compound & symmetry & functional & formation energy [eV/atom] \\
\hline
PtSBr$_2$ & P$\bar{4}$m2 & PBE & -0.31 \\